Compound; System; Method; Average O–W bond length over 3 bonds to the defect O [angstrom]; Average P–W bond length over 3 bonds to the defect P [angstrom]
2H-Se2W; O replacing Se neighboring P replacing Se, 2H polytype, at the measured lattice, charge -1, C3v symmetry; DFT-HSE06; 2.062; 2.431